1. hydroxylated m-ZrO$_2$($\bar{1}$11) at a bridging OH coverage of 4.5 nm⁻², surface Zr atom (bonded to 6 O, and to Br of the adsorbate; 1.6 Å below the adsorbate-free surface's top heavy atom) beside intact adsorbed HBr, coverage 0.75 per nm²: PBEsol ΔSCF on r2SCAN+rVV10 geometries (remark: its lab check passed, but had no case like this; at best metastable, as a reacted form is lower; less sure for a transition metal in a compound) Zr 3d5/2 relative binding energy (substrate line set to zero) -0.20 eV
2. m-hafnium(IV) oxide, strontium dopant on a hafnium site complexed with hydrogen at an interstitial site, charge 0, spin 1/2, about C1 symmetry, nucleus: Hf with 7 O at 1.97 to 2.32 Å, 2.1 Å from the atom with the most spin: PBEsol on HSE06 geometries (remark: this charge is never the stable one) local spin population from Voronoi analysis -0.009 electrons
3. vitreous GeO$_2$, reaction Ge-O + CH3OH → Ge-OCH3 + H-O of one molecule with one Ge-O bond, at one 1.74 Å bond picked as typical, with the attacked Ge bonded to 4 O, and the leaving O to 2 Ge at an angle of 126° to the bond: rev-vdW-DF2 on r2SCAN+rVV10 geometries (remark: the same calculation in r2SCAN+rVV10 missed its lab check on reaction energies; a learned potential made the glass) Δ$_r$E relative to the infinitely separated molecule and glass, negative if exoergic 0.55 eV
4. Na substituting for W in amorphous WSi$_2$, mean over sites: PBEsol on r2SCAN geometries (remark: not checked against measurements; a learned potential made the glass; some hops don't start from their lowest state; some hops differ from the host atom's; only 1 site gave a value; sites were chosen for an easy hop of the host's atom) E$_b$(solute–V_W), neighbouring pair, positive for attraction 0.09 eV, ΔE$_a$ vs W self-diffusion, vacancy hop (barrier difference − binding) -2.25 eV
5. breaking of the Ge–H bond in GeH$_3$-H by HF plus H$_3$O⁺ in water, 3 further explicit waters, etchant at 1 mol/L, its parts already together, direct path with no adduct: PBE0-D3(BJ)/SMD//B3LYP-D4 (remark: this method missed its lab check) reactant-complex free energy at 25 °C, referenced to the free reactants 24.9 kJ mol⁻¹, ΔG$_{TS}$ relative to the free reactants at 25 °C (Ge–F formed, Ge–H broken, 3 H transferred) 128.1 kJ mol⁻¹, ΔG of the product complex vs. separated reactants (25 °C) 20.4 kJ mol⁻¹
6. Se-substituted cubic BN (F-43m) ([Se] = 1.3×10²¹ cm⁻³, 1.56% of N sites), periodic array of neutral dopants, at the undoped r2SCAN lattice, no spin-orbit coupling: HSE06 on r2SCAN geometries (remark: not checked against measurements) shift of the lowest split CBM level upon doping -0.330 eV, unfolded spectral weight of the lowest component of the split conduction band minimum 32 %, shift with doping of the next-to-lowest level of the split conduction band minimum (CBM) -0.115 eV, CB-edge spectral weight in the 2nd-lowest split level 66 %
7. the reaction TaCl5* → TaCl4* + Cl* on Si-terminated TaSi2(10-12) precovered with 11.8 Si per nm², 1.53 nm² cell: rev-vdW-DF2 Ta-Cl bond length in the transition state (breaking bond) 3.73 Å, magnitude of the TS imaginary frequency with the slab atoms held fixed 19 cm⁻¹, net atomic Bader charges summed over the adsorbate in the transition state -0.62 e, ZPE correction to the forward barrier 0.00 eV
8. near-interface O vacancy in SiO$_2$/GaN(1$\bar{1}$00), 5.4 Å into the amorphous SiO2 from interface 1, at a site bonded to 2 Si: TASK (remark: one site in one model; a metastable level in HSE06; the same calculation in HSE06 missed its lab check) defect transition level (+2/+1) above E$_V$ of GaN 1.29 eV
9. S substituting for O near the interface of amorphous HfO$_2$ on single-layer WS$_2$, 0.7 Å into the amorphous HfO2 from interface 1, at a site bonded to 2 Hf: TASK (remark: one site in one model; a metastable level in HSE06; the same calculation in HSE06 missed its lab check) +1/0 transition energy above the valence-band top of single-layer WS$_2$ 0.39 eV
10. the gas-phase protolysis In(CH3)3 + H2O2 → In(CH3)2(OOH) + CH4: CCSD(T)//ωB97X-D3(BJ) (remark: the same calculation in ωB97M-V missed its lab check on activation energies; its basis overbinds saddles with such heavy atoms, so the barrier is probably too low) enthalpy barrier at 298 K with respect to the free reactants on the singlet potential energy surface 24.9 kJ mol⁻¹
11. an O dangling bond (backed by one Si) near the interface of SiO2 on Si(001) (model 3), 5.3 Å into the amorphous SiO2 from interface 1, total charge 0, reaction: O-H + H′2 → O-H′ + HH′: HSE06 + transition-state theory with a kT/h prefactor (remark: one path at one site in one model; this method missed its lab check) common logarithm of the forward rate coefficient in s⁻¹, with zero-point correction, at 125 °C -21.9, common logarithm of the forward rate coefficient in s⁻¹, with zero-point correction, at 400 °C -7.4
12. cubic boron monoarsenide, helium at an interstitial site, in the lowest form on its migration path: r²SCAN (remark: not checked against measurements) triply degenerate eigenvalue of the elastic dipole tensor (q = 0, > 0 for dilatation of the crystal) 4.3 eV
13. amorphous oxide with a metal composition of In:Ga:Zn = 1:3:2, O atom (bonded to 1 In and 2 Ga; 3.98 Å from the defect) at interstitial H (charge -1; as a hydroxyl; nearest metals Zn at 2.4 Å, Zn at 2.4 Å, Zn at 2.4 Å, Ga at 2.6 Å and In at 2.7 Å): HSE06 on r2SCAN geometries (remark: such values missed their lab check; a learned potential made the glass; metals trap two of the electrons, and in HSE06 such forms are almost never as stable as charge +1; includes a lasting rearrangement of the glass) ¹⁷O NMR quadrupolar coupling parameter C_Q 5.12 MHz
14. the reaction TiF4(g) + 8 SiH2I2(g) → TiSi2(s) + 4 SiI4(g) + 2 SiF2(g) + 8 H2(g): ωB97M-V with measured sublimation enthalpies and rev-vdW-DF2's formation energy of the solid (remark: this method missed its lab check) 298 K reaction enthalpy 0.72 eV
15. the second intermediate in the aqueous cleavage of the Si-O bond of Si(OSiH3)3-OSiH3 (a cluster model of SiO2) by HF with H3PO4, 3 further explicit waters, etchant at 1 mol/L, its parts already together, associative path; at this point: adduct: B3LYP-D4/C-PCM silicon–oxygen separation along the bond to the leaving group 1.917 Å, Si–F distance to the incoming group 1.692 Å, angle between the newly formed bond and the leaving-group bond 177 deg
16. added Na atom in a-Ni$_{50}$Zr$_{50}$, relaxed from the largest voids, mean over sites: r²SCAN (remark: not checked against measurements; a learned potential made the glass; other atoms move most in some hops) E$_{sol}$ at the saddle point of the easiest hop, referenced to bulk Na 3.13 eV
17. interstitial O atom in the vicinity of the a-ZrO$_2$/a-Al$_2$O$_3$ interface, 1.5 Å into the amorphous Al2O3 from interface 1, bonded to 1 Al + 3 Zr at charge +2, bonded to 3 Al + 1 Zr at charge -2, Fermi level at the VBM of amorphous ZrO2, against O2 molecules: HSE (remark: one site in one model; not converged with the cell's size; not checked against measurements) formation energy of the -1 charge state 2.91 eV
18. 2H-moly disulfide, tantalum dopant on a molybdenum site complexed with hydrogen at an interstitial site, 2H polytype, at the measured lattice, charge 0, C2v symmetry, local vibrational mode: the 2nd highest of 4: RPBE ν$_{harm}$ 1522 cm⁻¹
19. HF$_2$⁻-induced cleavage of the Si-C bond of SiF$_3$-C$_6$H$_5$ in water (cluster model of an as-deposited or plasma-treated low-k film), 3 further explicit waters, etchant at 1 mol/L, associative path: ωB97M-V/C-PCM//B3LYP-D4 (remark: this method missed its lab check) reactant-complex free energy at 25 °C, referenced to the free reactants 32.6 kJ mol⁻¹, Gibbs free energy of the first intermediate (adduct) relative to the separated reactants at 25 °C -6.2 kJ mol⁻¹, free energy of the second transition state (Si–F bond formation and hydrogen transfer) with respect to the isolated reactants at 25 °C 18.1 kJ mol⁻¹, ΔG(IM2) relative to isolated reactants (adduct, T = 25 °C) 14.1 kJ mol⁻¹, free energy of transition state 3 relative to the isolated reactants, Si-C rupture and H transfer, 25 °C 79.9 kJ mol⁻¹, ΔG of the product complex vs. separated reactants (25 °C) -108.8 kJ mol⁻¹
20. clean Ru(0001), band of the symmetric Ru-N stretch of NH2 bonded to two Ru (one mode per cell) at the reacting site before the step NH2* → NH* + H* (earlier: NH2 is adsorbed alone), 1.0 nm² cell: rev-vdW-DF2 (remark: not checked against measurements) IR intensity per cell with the field normal to the surface 0.4 km/mol
21. tetragonal zirconium trialuminide (No. 139), unsupported (001) film with a thickness of 5.38 nm, made, D023 structure, 37 atomic layers, both faces Al-terminated and cut 2.14 Å above the next Al/Zr layer, 300 K, current along [010]: RPBE on rescaled r2SCAN geometries (remark: not checked against measurements) ballistic Landauer conductance per unit width at μ − E$_F$ = -0.2 eV 27.5 G₀/nm, ballistic Landauer conductance per unit width at μ − E$_F$ = -0.1 eV 29.7 G₀/nm, ballistic Landauer conductance per unit width at μ − E$_F$ = +0.1 eV 31.4 G₀/nm, ballistic Landauer conductance per unit width at μ − E$_F$ = +0.2 eV 32.5 G₀/nm
22. amorphous oxide with a metal composition of In:Ga:Zn = 2:1:2, In atom (bonded to 5 O; 3.38 Å from the defect) at an O vacancy (charge +2; the missing O was bonded to 3 In; nearest metals In at 2.3 Å, In at 2.4 Å, In at 2.5 Å, Zn at 3.2 Å and In at 3.4 Å): HSE06 on r2SCAN geometries (remark: such values missed their lab check, which had only other elements; a learned potential made the glass; includes a lasting rearrangement of the glass) ¹¹⁵In NQCC (C_Q) -306 MHz
23. amorphous oxide with a metal composition of In:Ga:Zn = 1:1:2, O atom (bonded to 1 In, 1 Ga and 1 Zn; 2.78 Å from the defect) at an O vacancy with one H 2.1 Å away (charge -1; as H on metal; the missing O was bonded to 2 Ga and 1 Zn; the metals nearest to the vacant site are Ga at 1.4 Å, Ga at 1.4 Å, Zn at 2.1 Å, In at 3.1 Å and Zn at 3.1 Å): r²SCAN (remark: not checked against measurements; a learned potential made the glass; metals trap two of the electrons, and in HSE06 such forms are almost never as stable as charge +1; without the cell's charged background, about 0.2 eV higher per unit of positive charge; with the core hole its sign may differ) initial-state O 1s core-level binding energy shift relative to the O average in the defect-free film -0.15 eV, ΔE$_B$(O 1s, initial state) with respect to the same site in the defect-free cell 0.04 eV
24. iPrOH adsorbed on GaN(0001), with OH on three in four of the top Ga atoms and H2O on the rest, coverage 0.95 per nm², intact: rev-vdW-DF2//r2SCAN+rVV10 (remark: not checked against measurements; the slab has an unscreened polarization field; the surface is metastable, as it has a lower form) E$_{slab}$+ads − E$_{slab}$ − E$_{ads}$,free -0.85 eV